ilmenite TiFeO3 (R-3) by HSEsol → largest spin moment on one atom 3.468 μB; vs lab value: ordered moment 4 μB (for Fe, approximate, neutron diffraction)
Na6MnCl8 (Fm-3m) by r2SCAN meta-GGA → largest spin moment on one atom 4.474 μB